First-principles data

Q: What does PET-OMAD-S (machine-learned potential) give for niobium phosphide in I4$_1$md, no. 109 (-3% [110] uniaxial strain)?
A: The lowest zone-center optical phonon frequency (negative if imaginary) is 171.3 cm^-1.

Q: What does Stillinger-Weber (force field) give for ordered CdS$_{0.25}$Se$_{0.25}$Te$_{0.5}$ in Pm, no. 6 (+1.5% equibiaxial strain in (001))?
A: The lowest zone-center optical phonon frequency (negative if imaginary) is 56.29 cm^-1.

Task: estimate the GFN1-xTB (tight binding) result for ordered Si$_{0.5}$Ge$_{0.5}$ in P3m1, no. 156 (+1% [0001] uniaxial strain).
Answer: lowest zone-center optical phonon frequency (negative if imaginary) 55.99 cm^-1

Q: What does MACE-MPA-0 (machine-learned potential) give for Na1 Nb1 Se2 in P6$_3$/mmc, no. 194 (-2.4% equibiaxial strain in (0001))?
A: The lowest zone-center optical phonon frequency (negative if imaginary) is 36.26 cm^-1.

Q: What does SevenNet-0 (machine-learned potential) give for N2 O1 Si1 Ti1 in Cc, no. 9 (+1% [001] uniaxial strain)?
A: The lowest zone-center optical phonon frequency (negative if imaginary) is 124.8 cm^-1.

Task: estimate the WC result for In3Sn in C2/m.
Answer: lowest zone-center optical phonon frequency (negative if imaginary) 20.13 cm^-1

Q: What does PET-OMat-S (machine-learned potential) give for D03 triiron aluminide?
A: The lowest zone-center optical phonon frequency (negative if imaginary) is 200.2 cm^-1.

Q: What does PBEsol give for C1 N1 Nb2 in P$\bar{3}$m1, no. 164 (-1% equibiaxial strain in (0001))?
A: The lowest zone-center optical phonon frequency (negative if imaginary) is 174.9 cm^-1.

Task: estimate the PBEsol result for Pb3 S2 Se1 in I4/mmm, no. 139.
Answer: lowest zone-center optical phonon frequency (negative if imaginary) 27.20 cm^-1

Task: estimate the LDA result for BaMg2Bi2 in P-3m1.
Answer: lowest zone-center optical phonon frequency (negative if imaginary) 52.33 cm^-1

Q: What does PBE+D3(BJ) give for ordered W$_{0.5}$Mo$_{0.5}$S$_{1.5}$Se$_{0.5}$ in P3m1, no. 156 (+1% equibiaxial strain in (0001))?
A: The lowest zone-center optical phonon frequency (negative if imaginary) is 30.48 cm^-1.

Q: What does SCAN give for beta-tin Si in I41/amd?
A: The lowest zone-center optical phonon frequency (negative if imaginary) is 139.4 cm^-1.